PBEsol gives the (11-20) surface of Fe7Co in P-6m2 (3.6 Å film) (remark: doubtful: the cells may differ in a second way, such as a distortion that only some of them made, so their differences needn't come from the stated change) a work function of 3.96 eV.